Computed values

Crystal & Space group & Method & Mean linear thermal expansion at 300 K in the full quasi-harmonic approximation by PBEsol [10⁻⁶/K] \\
\hline
YSc & Fd-3m & PBEsol, fully quasi-harmonic & 11.9 \\